Calculated properties

harmonic transition-state theory on rev-vdW-DF2 gives scission of surface-bound Ru(PF₂)₂(PF₃) into surface-bound Ru(PF₂)(PF₃) and PF₂ on Ru(0001) (remark: this method missed its lab check on barriers; a ligand is bound by another atom than usual) a log10 of the forward rate constant in s⁻¹ (200 °C) of 4.3, a log10 of the forward rate constant in s⁻¹ (300 °C) of 5.8 and a log10 of the forward rate constant in s⁻¹ (400 °C) of 6.9.